Relaxed structures from a DFT study of interstitial H near the interface of SiO2 on Si(001) (model 2)

They can include metastable forms and reference structures, such as a clean host or a free molecule. Learned potentials proposed many of the starting structures, and made any amorphous part.

A periodic cell (H13O168Si334, charge -1), relaxed in HSE06:
515
Lattice="12.1738 12.1738 0 -12.1738 12.1738 0 0.0833 -0.0539 29.9199" pbc="T T T"
H -0.074 8.157 0.071
H -0.073 20.335 0.075
Si -3.124 6.938 0.232
Si -3.124 19.112 0.228
Si -5.143 10.744 0.555
Si 7.028 10.739 0.555
Si 4.108 5.252 0.684
O -4.333 7.925 0.69
O 7.837 7.916 0.694
Si 4.106 17.422 0.689
Si -11.24 12.575 0.837
Si 0.933 12.575 0.842
O -3.568 17.736 0.949
O -3.578 5.568 0.958
Si -2.121 3.005 1.112
O 3.894 6.801 1.088
Si -1.026 7.744 1.114
Si -2.119 15.179 1.119
O 3.89 18.971 1.09
Si -1.028 19.919 1.114
Si 0.014 4.094 1.238
O -10.128 11.424 1.169
O 2.046 11.425 1.173
H -8.641 13.396 1.17
H 3.529 13.394 1.169
Si -7.255 13.927 1.247
Si 4.915 13.923 1.249
Si 0.014 16.268 1.246
Si -1.261 11.633 1.287
Si 10.913 11.634 1.285
O 2.991 9.099 1.906
O 2.99 21.272 1.907
Si -4.858 8.843 1.962
Si 7.314 8.838 1.964
Si -6.014 12.222 2.231
Si 6.155 12.216 2.232
Si 1.133 2.334 2.308
Si -3.437 4.586 2.26
Si 1.132 14.506 2.313
Si -3.437 16.762 2.259
Si 3.548 7.652 2.435
Si -7.429 15.932 2.381
Si 4.742 15.927 2.385
Si 3.547 19.826 2.437
Si -0.124 6.063 2.485
Si -1.177 9.645 2.488
Si -9.656 10.561 2.473
Si 2.517 10.56 2.476
Si -2.247 13.317 2.505
Si 9.926 13.319 2.501
Si -0.126 18.24 2.487
Si -1.18 21.82 2.488
Si -6.581 8.005 3.525
Si 5.591 8.004 3.53
Si -3.14 9.187 3.639
Si 9.031 9.185 3.638
Si -7.813 11.496 3.625
Si 4.359 11.49 3.631
Si -5.433 16.445 3.554
Si 6.74 16.439 3.553
Si 2.961 3.005 3.685
Si 1.797 6.676 3.714
Si -4.236 12.831 3.657
Si 7.936 12.827 3.651
Si 2.96 15.172 3.691
Si 1.796 18.849 3.717
Si -1.898 5.456 3.843
Si 0.64 10.216 3.846
Si -1.9 17.63 3.844
Si 0.639 22.392 3.843
Si -0.522 1.812 3.887
Si -0.522 13.983 3.893
Si -6.038 6.123 4.904
Si 6.135 6.125 4.911
Si -7.228 9.719 5.027
Si 4.943 9.713 5.037
Si -3.673 10.991 5.037
Si 8.494 10.989 5.033
Si -8.488 13.341 4.98
Si 3.683 13.333 4.987
Si 7.312 14.643 5.002
Si -4.86 14.65 5.005
Si 2.398 4.838 5.056
Si -2.531 7.35 5.06
Si 0.054 12.101 5.143
Si 2.394 17.007 5.058
Si -2.536 19.523 5.06
Si 0.053 24.279 5.138
Si -1.195 3.652 5.172
Si 1.228 8.424 5.184
Si -1.199 15.826 5.173
Si 1.226 20.6 5.181
Si 4.296 5.478 6.317
Si 4.297 17.647 6.308
Si -4.315 6.7 6.412
Si -0.667 7.884 6.446
Si -9.062 9.095 6.407
Si 3.109 9.088 6.419
Si -5.466 10.364 6.415
Si 6.709 10.354 6.422
Si -1.827 11.534 6.422
Si 10.34 11.534 6.41
Si -10.271 12.741 6.419
Si 1.901 12.729 6.429
Si -6.683 14.007 6.359
Si 5.494 13.991 6.358
Si -3.058 15.206 6.44
Si 9.115 15.2 6.432
Si -4.316 18.873 6.42
Si -0.671 20.056 6.44
Si 0.627 4.275 6.491
Si 0.623 16.44 6.495
Si -6.072 12.191 7.744
Si -7.283 15.837 7.726
Si 4.893 15.825 7.711
Si 3.69 19.443 7.739
Si 1.266 2.406 7.769
Si -3.668 4.868 7.765
Si -0.021 6.089 7.827
Si 3.688 7.267 7.759
Si -4.891 8.531 7.768
Si 7.281 8.524 7.783
Si -1.219 9.723 7.799
Si -9.68 10.925 7.771
Si 2.491 10.913 7.789
Si 6.098 12.176 7.753
Si -2.429 13.365 7.771
Si 9.741 13.36 7.765
Si 1.257 14.566 7.775
Si -3.669 17.044 7.778
Si -0.028 18.259 7.823
Si -1.234 21.896 7.784
Si -0.579 1.787 9.099
Si 3.078 3.045 9.123
Si 1.843 6.711 9.134
Si -6.704 7.916 9.128
Si -3.064 9.123 9.122
Si 9.113 9.112 9.132
Si 0.642 10.318 9.139
Si -7.875 11.58 9.123
Si 4.3 11.553 9.139
Si 7.926 12.744 9.118
Si -4.251 12.766 9.117
Si -0.582 13.948 9.124
Si 3.085 15.197 9.106
Si -5.482 16.429 9.141
Si 6.695 16.414 9.122
Si 1.846 18.885 9.11
Si 0.63 22.506 9.099
Si -1.851 5.46 9.151
Si 5.471 7.908 9.15
Si -1.849 17.633 9.163
Si 2.467 17.039 10.43
Si -1.225 3.597 10.452
Si 2.456 4.878 10.472
Si -6.065 6.095 10.463
Si 6.108 6.099 10.502
Si -2.448 7.32 10.476
Si 1.257 8.522 10.539
Si 4.877 9.739 10.516
Si -7.294 9.76 10.48
Si 8.524 10.93 10.499
Si -3.643 10.951 10.485
Si 0.029 12.129 10.514
Si -8.491 13.388 10.496
Si 3.674 13.367 10.493
Si -4.881 14.569 10.476
Si 7.292 14.553 10.461
Si -1.224 15.769 10.465
Si -2.446 19.486 10.5
Si 1.241 20.71 10.485
Si 0.035 24.318 10.476
Si 0.6 4.251 11.776
Si 4.283 5.485 11.846
Si -4.26 6.73 11.838
Si -0.637 7.942 11.837
Si -9.119 9.188 11.848
Si -5.473 10.374 11.832
Si 10.383 11.522 11.827
Si -3.055 15.148 11.823
Si 9.122 15.13 11.8
Si 0.635 16.41 11.751
Si 4.289 17.647 11.8
Si -0.607 20.117 11.829
Si 3.085 9.139 11.927
Si 6.704 10.334 11.867
Si -1.811 11.511 11.866
Si -10.313 12.742 11.85
Si 1.87 12.723 11.877
Si 5.493 13.946 11.865
Si -6.684 13.983 11.884
Si -4.254 18.909 11.879
Si 1.242 2.434 13.114
Si -3.674 4.82 13.069
Si -0.067 6.075 13.101
Si 1.259 14.609 13.121
Si -3.672 17.001 13.115
Si 0.004 18.236 13.071
Si 3.71 19.509 13.111
Si 3.758 7.301 13.245
Si -4.814 8.605 13.199
Si -2.459 13.318 13.207
Si 9.711 13.301 13.188
Si -7.251 15.848 13.205
Si 4.913 15.82 13.156
Si 7.351 8.582 13.276
Si -1.197 9.727 13.305
Si -9.723 10.953 13.32
Si -6.128 12.131 13.255
Si 6.029 12.102 13.264
Si -1.143 21.937 13.261
Si 2.439 10.926 13.354
Si 1.833 18.912 14.345
Si -0.585 1.793 14.425
Si -1.912 5.419 14.442
Si 1.77 6.735 14.355
Si -0.567 13.981 14.436
Si -1.825 17.597 14.391
Si 3.06 3.038 14.472
Si -6.644 7.96 14.485
Si 3.094 15.199 14.476
Si 6.747 16.426 14.509
Si 9.209 9.225 14.626
Si -4.298 12.697 14.594
Si 7.873 12.674 14.579
Si -5.432 16.48 14.579
Si 5.61 7.842 14.685
Si -3.037 9.168 14.684
Si -7.897 11.503 14.728
Si 0.631 22.536 14.732
Si 0.588 10.344 14.752
Si 4.272 11.459 14.763
Si 2.371 4.932 15.652
Si 2.564 17.151 15.653
Si -2.559 19.369 15.724
Si -1.284 3.568 15.755
Si -5.815 6.197 15.779
Si -2.781 7.111 15.839
Si -4.784 14.619 15.84
Si 7.372 14.588 15.832
Si -1.186 15.792 15.759
Si 1.122 8.343 15.949
Si 3.656 13.438 15.938
Si -8.52 13.456 15.925
Si 1.233 20.546 15.931
Si -0.021 0.148 15.987
Si -0.022 12.324 15.991
Si 4.84 9.522 16.145
Si -7.288 9.573 16.09
Si -3.676 10.989 16.138
Si 8.497 10.97 16.133
Si -5.623 18.297 16.082
O -4.045 18.974 16.27
O -4.311 6.654 16.404
Si 0.5 4.441 16.926
Si 4.038 5.977 16.866
Si 0.634 16.677 16.921
Si 4.241 18.206 16.986
Si -0.716 7.276 17.101
Si -0.587 19.504 17.069
Si 10.102 12.434 17.213
Si -2.064 12.462 17.216
Si 5.539 14.147 17.174
Si -6.64 14.175 17.172
Si 9.304 14.74 17.17
Si -2.825 14.789 17.153
Si 3.143 8.154 17.272
Si -10.388 13.099 17.314
Si 1.784 13.104 17.323
Si 3.253 20.398 17.253
Si -5.418 9.98 17.525
Si 6.747 9.957 17.534
H -5.528 17.748 17.463
O -0.128 5.828 17.567
O 0.014 18.062 17.564
O -6.957 15.504 18.033
O 5.312 15.512 18.03
H -10.032 11.971 18.211
H 2.152 11.987 18.227
O -6.186 13.037 18.236
O 5.987 13.025 18.25
Si 1.418 3.006 18.486
O -0.856 8.063 18.509
Si 1.469 15.199 18.486
O -0.815 20.288 18.467
O -3.063 3.326 18.639
Si 4.178 4.443 18.602
O -3.032 15.542 18.622
Si 4.28 16.584 18.66
O 2.958 8.477 18.883
O 3.01 20.67 18.863
O 2.829 3.62 19.023
Si -6.165 11.628 19
Si 6.014 11.607 19.007
O 2.903 15.795 19.005
O -2.24 10.166 19.14
O 9.92 10.162 19.164
Si -4.896 8.418 19.337
O -3.348 7.871 19.421
Si 7.317 8.422 19.352
Si -1.676 11.662 19.371
Si 10.49 11.658 19.377
O -3.315 20.015 19.387
O -5.915 7.145 19.487
O 6.254 7.201 19.547
Si -1.929 8.646 19.533
Si -1.909 20.81 19.505
O -7.646 11.376 19.618
O 4.53 11.355 19.621
O 0.439 2.899 19.776
O -0.111 11.698 19.841
O 0.499 15.138 19.785
O -0.121 23.874 19.853
O 4.84 4.991 19.979
O 4.893 17.119 20.057
O -5.118 11.715 20.238
Si -3.261 15.387 20.218
Si 8.891 15.372 20.241
O 7.045 11.712 20.258
Si 2.916 8.303 20.487
O -4.267 14.159 20.487
O 7.875 14.159 20.538
Si 2.944 20.488 20.47
Si 5.356 6.37 20.62
H -5.124 9.235 20.55
H 7.171 9.261 20.562
O -2.529 12.238 20.623
O 9.634 12.256 20.616
Si 5.389 18.542 20.629
O -9.854 12.197 20.802
O 2.329 12.194 20.798
O -1.846 15.069 20.924
O 1.454 20.059 20.925
O -1.18 20.807 20.937
O -1.875 2.887 20.964
O -3.934 4.498 20.964
O 4.051 7.261 21.006
O 1.425 7.888 20.957
O -1.207 8.658 20.967
Si -8.53 11.265 20.959
Si 3.645 11.25 20.96
Si -4.051 12.646 21
Si 8.113 12.637 21.02
O -3.922 16.666 20.967
O 4.079 19.436 20.979
Si -0.291 2.75 21.192
O -8.943 9.728 21.176
O 3.212 9.723 21.186
Si -11.431 12.113 21.17
Si 0.751 12.111 21.159
Si -0.266 14.941 21.18
Si 0.007 7.907 21.727
O 0.181 13.499 21.747
Si 0.035 20.069 21.7
O 0.164 1.316 21.779
O -0.489 6.378 21.834
O -0.448 18.536 21.808
O -5.859 5.997 21.916
O -5.904 18.115 21.902
O -7.641 11.694 22.23
O 4.533 11.683 22.232
O 0.116 3.857 22.279
O 0.626 10.994 22.291
O 0.119 16.021 22.3
Si -4.846 16.942 22.28
Si 7.343 16.966 22.292
O 0.631 23.159 22.294
H -4.228 12.517 22.448
H 7.955 12.485 22.468
O -5.576 15.56 22.738
O 6.583 15.603 22.753
Si -0.177 5.279 22.956
Si -0.176 17.453 22.956
O 0.101 8.642 23.177
O 0.12 20.801 23.153
O -3.92 5.221 23.569
Si 0.041 10.216 23.558
O -3.949 17.388 23.564
Si 0.046 22.37 23.552
O 1.138 5.772 23.732
O -7.2 13.724 23.742
O 4.981 13.731 23.72
O 1.128 17.949 23.746
O 10.708 10.726 23.807
O -1.467 10.752 23.809
Si -7.577 12.163 23.765
Si 4.602 12.169 23.76
O -1.361 5.278 24.038
O -1.386 17.468 24.009
Si -6.067 14.806 24.082
Si 6.103 14.816 24.082
O -9.024 11.908 24.439
O 3.158 11.924 24.444
Si -2.761 4.786 24.62
O -6.463 11.373 24.611
O 5.719 11.388 24.613
Si -2.778 16.97 24.607
O -2.65 15.359 24.75
O -2.642 3.175 24.75
O -3.97 10.628 24.792
O 8.205 10.616 24.792
O 7.316 14.042 24.841
O 0.972 10.502 24.858
O -4.859 14.036 24.853
O 0.971 22.65 24.858
O 3.22 5.231 25.033
O 5.6 6.348 24.964
O -5.848 8.864 24.974
O 6.312 8.871 24.97
Si -2.455 11.099 25.038
Si 9.721 11.087 25.033
O -6.718 15.913 25.048
O 3.215 17.407 25.044
O 5.599 18.515 24.97
O 5.442 15.903 25.066
Si 1.636 5.403 25.204
O -2.53 12.715 25.233
O 9.642 12.704 25.22
Si 1.631 17.577 25.216
Si -5.453 10.38 25.357
Si 6.72 10.383 25.357
Si 8.82 14.084 25.449
Si 4.731 5.092 25.493
Si -9.796 10.973 25.494
Si 2.382 10.987 25.495
Si -3.354 14.093 25.456
Si 4.726 17.262 25.505
O 0.971 3.978 25.638
O 0.962 16.153 25.646
Si -6.14 7.587 25.898
Si 6.028 7.594 25.895
O -8.875 9.708 25.903
O 3.297 9.717 25.9
O -3 5.461 26.077
O -3.006 17.651 26.063
O 1.256 6.62 26.206
O -1.871 10.195 26.242
O 10.306 10.192 26.243
O 1.252 18.794 26.218
O -9.273 14.612 26.575
O 2.896 14.624 26.576
Si 1.374 2.91 26.793
O -4.821 7.23 26.756
O 7.348 7.242 26.755
Si 1.368 15.085 26.799
O 0.441 1.563 26.855
O -7.341 7.897 26.932
O 4.825 7.897 26.928
O -10.051 11.753 26.881
O 2.129 11.763 26.886
O 0.437 13.737 26.861
O -5.522 10.542 26.985
O 6.651 10.543 26.985
O -3.401 14.392 27.041
O 8.768 14.378 27.034
O 4.732 5.135 27.109
O 4.731 17.313 27.12
H -8.555 14.813 27.18
H 3.611 14.806 27.191
Si -3.914 6.011 27.293
Si -8.455 8.991 27.298
Si 3.714 8.995 27.294
Si -3.916 18.195 27.285
O -0.169 8.506 27.509
O -0.163 20.683 27.518
Si 1.075 7.431 27.596
Si -1.054 9.879 27.587
Si 1.077 19.606 27.607
Si -1.054 22.054 27.59
Si -11.28 12.404 27.691
Si 0.894 12.404 27.694
O -4.879 16.975 27.767
O 7.294 16.967 27.776
O 2.408 8.296 27.934
O -0.172 11.207 27.873
O 2.415 20.466 27.942
O -0.177 23.386 27.875
O -6.754 15.077 28.099
O 5.412 15.076 28.105
O 1.161 3.696 28.171
O 1.153 15.87 28.178
Si -6.412 16.668 28.156
Si 5.76 16.665 28.164
O -7.756 10.034 28.334
O 4.415 10.034 28.331
O -6.69 12.454 28.294
O 5.482 12.452 28.295
Si -6.348 10.858 28.371
Si 5.824 10.856 28.37
O -3.045 6.573 28.544
O -2.883 12.33 28.533
O 9.286 12.327 28.535
O -3.047 18.754 28.538
Si -3.304 13.892 28.557
Si 8.866 13.888 28.554
O 0.906 6.28 28.74
O -2.174 9.791 28.777
O 0.907 18.455 28.752
O -2.175 21.963 28.779
Si -6.323 13.835 29.06
Si 5.847 13.832 29.063
O -10.901 12.9 29.186
O 1.271 12.899 29.191
Si 1.301 4.797 29.32
O -4.73 13.977 29.302
O 7.44 13.977 29.3
Si 1.3 16.969 29.328
O -2.324 2.652 29.424
O -2.32 14.825 29.431
Si -2.779 11.092 29.609
Si 9.392 11.09 29.611
O -6.702 17.292 29.607
O 5.473 17.288 29.616
O 2.861 4.747 29.797
O 2.862 16.916 29.799
